Relaxed structures from a DFT study of Ge on Si's site near the interface of pseudomorphic Si0.75Ge0.25 on Si(001)

They can include metastable forms and reference structures, such as a clean host or a free molecule. Learned potentials proposed many of the starting structures, and made any amorphous part.

A periodic cell (Ge31Si209), relaxed in r2SCAN:
240
Lattice="12.174 0 0 0 12.174 0 0 0 32.9198" pbc="T T T"
Si 7.915 0.598 0.69
Si 11.564 1.852 0.695
Si 3.038 3.031 0.713
Si 6.681 4.285 0.692
Ge 10.344 5.474 0.717
Si 1.83 6.683 0.711
Si 5.47 7.924 0.709
Ge 9.122 9.134 0.716
Ge 0.629 10.308 0.693
Si 4.27 11.564 0.717
Ge 0.013 0.024 2.09
Si 3.659 1.214 2.083
Ge 7.31 2.442 2.085
Si 10.969 3.632 2.107
Si 2.408 4.849 2.064
Si 6.106 6.107 2.058
Si 9.751 7.308 2.121
Si 1.231 8.479 2.11
Si 4.858 9.737 2.089
Si 8.474 10.977 2.09
Ge 4.249 5.496 3.441
Si 7.912 6.709 3.439
Si 1.864 0.609 3.469
Si 5.47 1.797 3.463
Si 9.163 3.029 3.478
Si 0.603 4.274 3.461
Si 11.581 7.894 3.478
Si 3.04 9.135 3.468
Si 6.672 10.352 3.463
Ge 10.308 11.567 3.498
Si 6.088 0.002 4.841
Si 3.612 7.318 4.842
Si 7.296 8.516 4.793
Si 10.974 9.709 4.831
Si 2.466 10.973 4.827
Si 9.721 1.243 4.894
Ge 1.21 2.434 4.87
Ge 4.87 3.626 4.877
Ge 8.533 4.878 4.854
Si 0.005 6.077 4.857
Si 7.888 0.639 6.223
Si 1.823 6.682 6.226
Ge 5.48 7.884 6.205
Ge 9.136 9.08 6.204
Ge 0.62 10.367 6.224
Si 4.261 11.614 6.202
Si 11.535 1.825 6.271
Si 3.03 3.049 6.283
Si 6.707 4.252 6.263
Si 10.383 5.465 6.251
Si 0 0.027 7.643
Si 3.656 1.224 7.619
Si 7.303 2.438 7.62
Si 10.958 3.651 7.638
Si 2.429 4.877 7.624
Si 6.081 6.053 7.624
Si 9.724 7.248 7.618
Si 1.209 8.498 7.584
Ge 4.882 9.784 7.6
Ge 8.539 10.975 7.614
Si 1.834 0.629 8.99
Si 5.476 1.854 8.979
Si 9.126 3.029 8.995
Si 0.614 4.266 9.001
Si 4.262 5.446 8.987
Si 7.906 6.648 8.973
Ge 11.556 7.915 9.002
Ge 3.006 9.143 9
Si 6.71 10.354 9
Si 10.376 11.575 9.023
Ge 6.115 0.027 10.373
Si 9.732 1.212 10.367
Si 1.252 2.452 10.359
Si 4.868 3.646 10.379
Si 8.486 4.842 10.352
Si 0.026 6.075 10.384
Ge 3.659 7.268 10.406
Ge 7.316 8.503 10.373
Si 10.953 9.761 10.409
Si 2.379 10.986 10.373
Ge 11.59 1.796 11.745
Ge 10.32 5.504 11.731
Si 7.948 0.628 11.782
Si 3.046 3.057 11.755
Si 6.688 4.256 11.752
Si 1.809 6.673 11.791
Si 5.501 7.872 11.788
Si 9.137 9.158 11.776
Si 0.607 10.342 11.766
Ge 4.222 11.578 11.76
Si 3.615 1.244 13.141
Si 7.322 2.453 13.125
Si 2.447 4.864 13.148
Si 9.696 7.331 13.134
Si 1.238 8.524 13.122
Si 8.525 10.972 13.146
Ge 10.956 3.658 13.175
Si 6.094 6.062 13.155
Ge 4.883 9.71 13.175
Si 0.011 12.133 13.16
Si 1.832 0.578 14.509
Ge 5.477 1.83 14.523
Si 9.094 3.071 14.536
Si 0.646 4.257 14.521
Si 4.263 5.477 14.524
Si 7.905 6.7 14.524
Ge 11.55 7.939 14.501
Si 3.025 9.103 14.543
Si 6.731 10.357 14.547
Si 10.348 11.557 14.509
Ge 9.722 1.221 15.908
Ge 1.231 2.416 15.916
Si 4.873 3.679 15.918
Si 8.512 4.888 15.905
Ge 0.017 6.071 15.926
Si 3.656 7.293 15.904
Si 7.307 8.521 15.9
Si 10.919 9.761 15.9
Si 2.459 10.95 15.878
Si 6.091 12.154 15.919
Si 7.884 0.597 17.3
Si 11.556 1.836 17.312
Si 3.078 3.048 17.296
Si 6.697 4.273 17.276
Si 10.324 5.469 17.291
Si 1.864 6.691 17.304
Si 5.48 7.914 17.263
Si 9.121 9.128 17.275
Ge 0.607 10.356 17.273
Si 4.261 11.555 17.268
Si 3.662 1.208 18.64
Si 7.298 2.441 18.642
Si 6.088 6.095 18.639
Si 9.739 7.307 18.641
Si 4.868 9.733 18.636
Si 8.515 10.949 18.649
Si 12.165 0.023 18.671
Si 10.946 3.659 18.659
Si 2.447 4.861 18.659
Si 1.231 8.503 18.661
Si 1.832 0.615 20.01
Si 5.48 1.824 20.008
Si 9.122 3.039 20.012
Si 0.609 4.263 20.009
Si 4.27 5.48 20.012
Si 7.913 6.7 20.004
Si 11.567 7.907 20.006
Si 3.05 9.13 20.012
Si 6.69 10.341 20.007
Si 10.34 11.562 20.013
Si 9.732 1.214 21.373
Si 1.219 2.438 21.371
Si 4.872 3.651 21.37
Si 8.518 4.87 21.367
Si 0 6.086 21.372
Si 3.657 7.304 21.373
Si 7.302 8.52 21.371
Si 10.957 9.735 21.367
Si 2.438 10.959 21.368
Si 6.089 12.171 21.368
Si 7.911 0.604 22.734
Si 11.564 1.824 22.727
Si 3.044 3.047 22.731
Si 6.697 4.258 22.732
Si 10.346 5.475 22.729
Si 1.827 6.697 22.73
Si 5.48 7.91 22.734
Si 9.131 9.127 22.729
Si 0.609 10.347 22.727
Si 4.262 11.566 22.729
Si -0.001 -0.001 24.089
Si 3.652 1.218 24.089
Si 7.304 2.431 24.092
Si 10.956 3.649 24.09
Si 2.435 4.871 24.092
Si 6.088 6.084 24.093
Si 9.739 7.301 24.09
Si 1.217 8.523 24.09
Si 4.87 9.739 24.09
Si 8.523 10.953 24.093
Si 1.825 0.61 25.449
Si 3.044 9.132 25.449
Si 5.477 1.824 25.45
Si 9.131 3.039 25.452
Si 0.608 4.261 25.451
Si 4.261 5.477 25.452
Si 7.915 6.691 25.452
Si 11.565 7.912 25.45
Si 6.696 10.345 25.452
Si 10.349 11.564 25.453
Si 9.74 1.216 26.816
Si 1.218 2.436 26.812
Si 4.869 3.65 26.811
Si 8.52 4.863 26.813
Si 12.173 6.086 26.813
Si 3.652 7.305 26.808
Si 7.306 8.518 26.811
Si 10.957 9.737 26.812
Si 2.435 10.958 26.81
Si 6.085 12.172 26.811
Si 7.91 0.606 28.172
Si 11.567 1.828 28.175
Si 3.045 3.043 28.172
Si 6.693 4.256 28.173
Si 10.346 5.473 28.172
Si 1.827 6.697 28.17
Si 5.479 7.908 28.167
Si 9.131 9.13 28.173
Si 0.611 10.347 28.17
Si 4.259 11.565 28.173
Si 0.005 -0.001 29.531
Si 3.652 1.219 29.536
Si 7.299 2.429 29.536
Si 10.957 3.652 29.541
Si 2.437 4.872 29.531
Si 6.079 6.082 29.53
Si 9.734 7.299 29.529
Si 1.221 8.523 29.532
Si 4.873 9.734 29.525
Si 8.521 10.957 29.535
Si 1.828 0.608 30.896
Si 5.475 1.825 30.904
Si 9.125 3.038 30.895
Si 0.616 4.263 30.894
Si 4.256 5.478 30.901
Si 7.903 6.695 30.886
Si 11.564 7.907 30.881
Si 3.054 9.124 30.891
Si 6.692 10.348 30.891
Si 10.352 11.571 30.888
Si 8.496 4.865 32.241
Si 0.019 6.096 32.248
Si 7.276 8.514 32.245
Si 10.954 9.734 32.224
Si 2.473 10.959 32.243
Si 9.743 1.216 32.262
Si 1.22 2.436 32.257
Si 4.857 3.652 32.266
Si 3.65 7.303 32.269
Si 6.087 12.169 32.261

A periodic cell (Ge31Si209, charge +1, net moment 1 μB), relaxed in r2SCAN:
240
Lattice="12.174 0 0 0 12.174 0 0 0 32.9198" pbc="T T T"
Si 7.916 0.602 0.689
Si 11.565 1.857 0.693
Si 3.04 3.035 0.712
Si 6.682 4.29 0.691
Ge 10.345 5.478 0.715
Si 1.831 6.687 0.709
Si 5.471 7.928 0.707
Ge 9.123 9.138 0.714
Ge 0.63 10.312 0.692
Si 4.27 11.568 0.716
Ge 0.01 0.03 2.088
Si 3.657 1.219 2.082
Ge 7.308 2.448 2.085
Si 10.967 3.638 2.106
Si 2.406 4.855 2.063
Si 6.104 6.113 2.057
Si 9.749 7.313 2.12
Si 1.229 8.484 2.108
Si 4.855 9.742 2.088
Si 8.471 10.982 2.088
Ge 4.251 5.497 3.44
Si 7.913 6.711 3.438
Si 1.864 0.61 3.467
Si 5.471 1.798 3.462
Si 9.164 3.03 3.476
Si 0.605 4.276 3.46
Si 11.582 7.895 3.476
Si 3.041 9.136 3.466
Si 6.672 10.354 3.461
Ge 10.308 11.569 3.495
Si 6.085 0.005 4.841
Si 3.61 7.321 4.842
Si 7.294 8.52 4.793
Si 10.971 9.712 4.829
Si 2.463 10.975 4.826
Si 9.718 1.246 4.893
Ge 1.207 2.436 4.869
Ge 4.867 3.629 4.877
Ge 8.53 4.881 4.854
Si 0.003 6.08 4.857
Si 7.888 0.639 6.222
Si 10.383 5.464 6.25
Si 1.824 6.682 6.226
Ge 5.481 7.883 6.204
Ge 9.137 9.08 6.203
Ge 0.62 10.366 6.223
Si 4.261 11.613 6.201
Si 11.535 1.824 6.269
Si 3.03 3.047 6.282
Si 6.708 4.251 6.261
Si 12.17 0.027 7.642
Si 3.652 1.225 7.619
Si 7.301 2.439 7.621
Si 10.955 3.651 7.638
Si 2.426 4.877 7.624
Si 6.077 6.054 7.624
Si 9.72 7.25 7.618
Si 1.206 8.5 7.585
Ge 4.877 9.785 7.599
Ge 8.535 10.977 7.615
Si 1.832 0.626 8.989
Si 5.475 1.852 8.978
Si 9.126 3.028 8.995
Si 0.612 4.263 9
Si 4.262 5.443 8.986
Si 7.905 6.646 8.973
Ge 11.555 7.912 9.002
Ge 3.007 9.14 9.001
Si 6.71 10.351 8.998
Si 10.375 11.572 9.022
Ge 6.11 0.026 10.373
Si 9.728 1.212 10.368
Si 1.248 2.451 10.36
Si 4.865 3.646 10.38
Si 8.483 4.842 10.354
Si 0.022 6.075 10.384
Ge 3.655 7.267 10.408
Ge 7.312 8.502 10.374
Si 10.948 9.76 10.409
Si 2.375 10.985 10.374
Ge 11.589 1.794 11.744
Ge 10.319 5.503 11.732
Si 7.946 0.626 11.781
Si 3.045 3.055 11.754
Si 6.686 4.254 11.752
Si 1.807 6.671 11.792
Si 5.5 7.87 11.789
Si 9.136 9.156 11.777
Si 0.606 10.34 11.766
Ge 4.221 11.575 11.761
Si 3.611 1.244 13.143
Si 7.318 2.452 13.126
Si 2.444 4.864 13.149
Si 9.693 7.332 13.137
Si 1.235 8.525 13.124
Si 8.521 10.971 13.147
Ge 10.952 3.659 13.176
Si 6.092 6.061 13.157
Ge 4.879 9.709 13.176
Si 0.007 12.134 13.162
Si 1.831 0.577 14.51
Ge 5.476 1.829 14.524
Si 9.092 3.069 14.536
Si 0.646 4.255 14.522
Si 4.262 5.476 14.525
Si 7.903 6.7 14.525
Ge 11.55 7.938 14.503
Si 3.023 9.102 14.544
Si 6.73 10.356 14.547
Si 10.346 11.556 14.51
Ge 9.718 1.222 15.909
Ge 1.228 2.418 15.918
Si 4.87 3.68 15.92
Si 8.509 4.888 15.906
Ge 0.014 6.072 15.928
Si 3.653 7.293 15.905
Si 7.305 8.521 15.902
Si 10.915 9.762 15.903
Si 2.456 10.951 15.88
Si 6.087 12.154 15.92
Si 7.883 0.598 17.301
Si 11.555 1.837 17.312
Si 3.077 3.049 17.298
Si 6.696 4.274 17.276
Si 10.322 5.47 17.292
Si 1.863 6.692 17.305
Si 5.479 7.916 17.264
Si 9.119 9.13 17.276
Ge 0.606 10.357 17.274
Si 4.26 11.556 17.269
Si 3.66 1.211 18.642
Si 7.295 2.443 18.643
Si 6.085 6.097 18.64
Si 9.736 7.31 18.642
Si 4.866 9.736 18.637
Si 12.162 0.027 18.673
Si 10.944 3.662 18.66
Si 2.444 4.864 18.66
Si 1.229 8.506 18.661
Si 8.512 10.952 18.65
Si 1.832 0.618 20.011
Si 5.479 1.827 20.01
Si 9.121 3.043 20.012
Si 0.608 4.266 20.01
Si 4.27 5.483 20.014
Si 7.912 6.703 20.005
Si 11.566 7.91 20.007
Si 3.05 9.133 20.012
Si 6.689 10.344 20.008
Si 10.339 11.566 20.014
Si 6.087 0.002 21.368
Si 9.73 1.219 21.374
Si 1.217 2.442 21.372
Si 4.87 3.655 21.372
Si 8.517 4.875 21.367
Si 12.172 6.09 21.373
Si 3.655 7.309 21.373
Si 7.3 8.524 21.371
Si 10.955 9.74 21.367
Si 2.435 10.963 21.368
Si 7.91 0.609 22.735
Si 11.564 1.829 22.728
Si 3.044 3.052 22.732
Si 6.697 4.264 22.732
Si 10.346 5.479 22.729
Si 1.827 6.702 22.73
Si 5.48 7.915 22.735
Si 9.131 9.132 22.729
Si 0.609 10.352 22.727
Si 4.262 11.571 22.729
Si 12.172 0.005 24.089
Si 3.65 1.224 24.089
Si 7.303 2.438 24.092
Si 10.954 3.656 24.091
Si 2.433 4.878 24.092
Si 6.087 6.09 24.094
Si 9.738 7.307 24.09
Si 1.216 8.529 24.09
Si 4.869 9.745 24.09
Si 8.521 10.959 24.093
Si 1.825 0.616 25.449
Si 3.044 9.138 25.449
Si 5.478 1.83 25.451
Si 9.131 3.045 25.452
Si 0.608 4.267 25.451
Si 4.261 5.483 25.452
Si 7.916 6.697 25.452
Si 11.565 7.918 25.45
Si 6.696 10.351 25.452
Si 10.349 11.57 25.453
Si 6.084 0.005 26.811
Si 9.738 1.223 26.815
Si 1.216 2.443 26.811
Si 4.868 3.657 26.81
Si 8.519 4.871 26.813
Si 12.171 6.093 26.812
Si 3.651 7.312 26.808
Si 7.305 8.525 26.811
Si 10.956 9.745 26.812
Si 2.434 10.965 26.809
Si 7.91 0.613 28.172
Si 11.568 1.834 28.174
Si 3.046 3.05 28.172
Si 6.693 4.262 28.173
Si 10.347 5.479 28.172
Si 1.828 6.703 28.169
Si 5.48 7.915 28.166
Si 9.131 9.137 28.172
Si 0.612 10.354 28.169
Si 4.26 11.571 28.173
Si 0.004 0.007 29.53
Si 3.651 1.226 29.535
Si 7.298 2.437 29.535
Si 10.956 3.659 29.54
Si 2.436 4.879 29.529
Si 6.078 6.09 29.529
Si 9.733 7.307 29.528
Si 1.22 8.531 29.53
Si 4.871 9.741 29.525
Si 8.52 10.965 29.534
Si 1.829 0.614 30.896
Si 5.475 1.831 30.903
Si 9.126 3.044 30.894
Si 0.617 4.269 30.893
Si 4.257 5.484 30.899
Si 7.904 6.701 30.885
Si 11.565 7.913 30.88
Si 3.055 9.13 30.89
Si 6.692 10.354 30.89
Si 10.352 11.578 30.887
Si 8.494 4.872 32.24
Si 0.018 6.103 32.247
Si 7.274 8.521 32.244
Si 10.952 9.742 32.223
Si 2.471 10.966 32.242
Si 6.085 0.003 32.261
Si 9.741 1.224 32.261
Si 1.219 2.443 32.257
Si 4.856 3.659 32.265
Si 3.649 7.309 32.267

A periodic cell (Ge31Si209, charge +2), relaxed in r2SCAN:
240
Lattice="12.174 0 0 0 12.174 0 0 0 32.9198" pbc="T T T"
Si 7.916 0.603 0.687
Si 11.565 1.858 0.692
Si 3.04 3.037 0.712
Si 6.682 4.291 0.69
Ge 10.345 5.479 0.713
Si 1.83 6.689 0.708
Si 5.47 7.929 0.706
Ge 9.122 9.139 0.713
Ge 0.63 10.313 0.69
Si 4.27 11.569 0.715
Ge 0.009 0.033 2.087
Si 3.656 1.223 2.081
Ge 7.306 2.451 2.084
Si 10.966 3.642 2.106
Si 2.404 4.859 2.062
Si 6.102 6.116 2.057
Si 9.747 7.316 2.119
Si 1.226 8.488 2.106
Si 4.853 9.745 2.087
Si 8.469 10.985 2.087
Ge 4.252 5.499 3.439
Si 7.914 6.713 3.438
Si 1.864 0.612 3.466
Si 5.471 1.8 3.461
Si 9.165 3.032 3.475
Si 0.606 4.278 3.459
Si 11.582 7.896 3.474
Si 3.041 9.138 3.464
Si 6.671 10.356 3.459
Ge 10.308 11.57 3.493
Si 6.084 0.009 4.84
Si 3.608 7.326 4.842
Si 7.292 8.525 4.793
Si 10.969 9.716 4.828
Si 2.461 10.978 4.825
Si 9.717 1.249 4.892
Ge 1.206 2.44 4.867
Ge 4.866 3.633 4.877
Ge 8.529 4.884 4.854
Si 0.002 6.084 4.857
Si 7.889 0.641 6.221
Si 10.385 5.465 6.249
Si 1.826 6.684 6.226
Ge 5.483 7.884 6.203
Ge 9.138 9.082 6.202
Ge 0.621 10.367 6.221
Si 4.261 11.615 6.2
Si 11.536 1.826 6.267
Si 3.032 3.049 6.28
Si 6.71 4.253 6.261
Si 12.17 0.031 7.641
Si 3.652 1.228 7.619
Si 7.301 2.443 7.622
Si 10.955 3.654 7.638
Si 2.425 4.881 7.624
Si 6.077 6.058 7.625
Si 9.72 7.253 7.618
Si 1.205 8.505 7.585
Ge 4.877 9.789 7.599
Ge 8.535 10.981 7.614
Si 1.835 0.626 8.987
Si 5.477 1.853 8.977
Si 9.129 3.029 8.995
Si 0.615 4.263 8.999
Si 4.264 5.443 8.986
Si 7.908 6.646 8.973
Ge 11.558 7.912 9.002
Ge 3.011 9.142 9.001
Si 6.713 10.35 8.998
Si 10.379 11.573 9.022
Ge 6.11 0.028 10.372
Si 9.728 1.214 10.369
Si 1.249 2.453 10.36
Si 4.866 3.648 10.381
Si 8.484 4.845 10.355
Si 0.023 6.077 10.385
Ge 3.656 7.27 10.409
Ge 7.313 8.504 10.375
Si 10.949 9.762 10.41
Si 2.375 10.989 10.375
Ge 11.593 1.793 11.744
Ge 10.323 5.502 11.733
Si 7.949 0.624 11.781
Si 3.048 3.054 11.754
Si 6.69 4.253 11.752
Si 1.811 6.67 11.792
Si 5.504 7.868 11.789
Si 9.14 9.155 11.778
Si 0.609 10.338 11.766
Ge 4.225 11.574 11.761
Si 3.611 1.246 13.144
Si 7.317 2.452 13.126
Si 2.445 4.864 13.15
Si 9.694 7.332 13.139
Si 1.236 8.525 13.126
Si 8.521 10.972 13.148
Ge 10.952 3.659 13.177
Si 6.093 6.062 13.158
Ge 4.88 9.71 13.177
Si 0.007 12.135 13.163
Si 1.834 0.575 14.511
Ge 5.479 1.825 14.524
Si 9.095 3.065 14.536
Si 0.65 4.252 14.522
Si 4.265 5.474 14.526
Si 7.907 6.697 14.527
Ge 11.555 7.935 14.505
Si 3.027 9.1 14.545
Si 6.733 10.353 14.549
Si 10.349 11.553 14.511
Ge 9.718 1.22 15.911
Ge 1.228 2.417 15.919
Si 4.87 3.679 15.92
Si 8.509 4.886 15.907
Ge 0.013 6.071 15.929
Si 3.654 7.292 15.906
Si 7.305 8.52 15.904
Si 10.915 9.761 15.904
Si 2.457 10.95 15.881
Si 6.087 12.152 15.921
Si 7.885 0.594 17.303
Si 11.558 1.833 17.314
Si 3.081 3.045 17.299
Si 6.699 4.27 17.277
Si 10.324 5.466 17.293
Si 1.867 6.688 17.305
Si 5.481 7.913 17.265
Si 9.122 9.126 17.278
Ge 0.609 10.354 17.275
Si 4.262 11.552 17.271
Si 3.66 1.209 18.643
Si 7.294 2.441 18.644
Si 6.085 6.095 18.641
Si 9.736 7.308 18.643
Si 4.865 9.733 18.638
Si 12.161 0.025 18.674
Si 10.942 3.659 18.66
Si 2.443 4.862 18.66
Si 1.228 8.502 18.663
Si 8.512 10.949 18.652
Si 1.833 0.615 20.011
Si 5.48 1.824 20.011
Si 9.122 3.039 20.013
Si 0.609 4.262 20.011
Si 4.271 5.48 20.014
Si 7.913 6.699 20.005
Si 11.567 7.905 20.008
Si 3.052 9.13 20.013
Si 6.69 10.341 20.009
Si 10.34 11.563 20.015
Si 6.086 0 21.369
Si 9.729 1.217 21.375
Si 1.216 2.44 21.372
Si 4.869 3.654 21.372
Si 8.515 4.873 21.368
Si 12.17 6.087 21.374
Si 3.654 7.307 21.374
Si 7.298 8.522 21.372
Si 10.954 9.737 21.368
Si 2.433 10.961 21.369
Si 7.91 0.607 22.736
Si 11.564 1.827 22.729
Si 3.044 3.05 22.732
Si 6.697 4.262 22.733
Si 10.347 5.476 22.73
Si 1.827 6.699 22.731
Si 5.48 7.913 22.736
Si 9.131 9.13 22.729
Si 0.609 10.35 22.728
Si 4.262 11.569 22.73
Si 12.169 0.004 24.09
Si 3.648 1.224 24.089
Si 7.301 2.437 24.092
Si 10.952 3.654 24.091
Si 2.431 4.877 24.092
Si 6.085 6.089 24.094
Si 9.736 7.306 24.09
Si 1.213 8.527 24.09
Si 4.866 9.745 24.09
Si 8.519 10.958 24.093
Si 1.825 0.614 25.45
Si 3.043 9.136 25.449
Si 5.477 1.829 25.45
Si 9.131 3.043 25.453
Si 0.608 4.266 25.451
Si 4.261 5.482 25.452
Si 7.915 6.696 25.452
Si 11.565 7.916 25.451
Si 6.695 10.349 25.452
Si 10.348 11.568 25.453
Si 6.081 0.005 26.81
Si 9.736 1.222 26.815
Si 1.214 2.443 26.811
Si 4.865 3.657 26.81
Si 8.517 4.871 26.812
Si 12.169 6.093 26.812
Si 3.648 7.312 26.808
Si 7.302 8.525 26.81
Si 10.954 9.745 26.812
Si 2.431 10.965 26.809
Si 7.91 0.612 28.171
Si 11.567 1.834 28.174
Si 3.045 3.049 28.171
Si 6.693 4.262 28.172
Si 10.346 5.479 28.172
Si 1.827 6.703 28.169
Si 5.479 7.915 28.166
Si 9.13 9.136 28.172
Si 0.611 10.354 28.169
Si 4.259 11.571 28.172
Si 0.002 0.009 29.53
Si 3.649 1.228 29.534
Si 7.295 2.438 29.534
Si 10.953 3.66 29.539
Si 2.433 4.88 29.529
Si 6.075 6.09 29.529
Si 9.73 7.308 29.527
Si 1.218 8.532 29.53
Si 4.869 9.743 29.524
Si 8.517 10.966 29.533
Si 1.829 0.615 30.895
Si 5.475 1.832 30.902
Si 9.125 3.044 30.893
Si 0.617 4.269 30.892
Si 4.257 5.484 30.898
Si 7.904 6.701 30.885
Si 11.565 7.913 30.879
Si 3.054 9.13 30.889
Si 6.692 10.354 30.889
Si 10.351 11.578 30.886
Si 8.492 4.874 32.239
Si 0.015 6.104 32.246
Si 7.271 8.523 32.243
Si 10.949 9.744 32.222
Si 2.469 10.968 32.241
Si 6.082 0.005 32.26
Si 9.739 1.226 32.26
Si 1.218 2.446 32.256
Si 4.854 3.661 32.264
Si 3.646 7.311 32.266
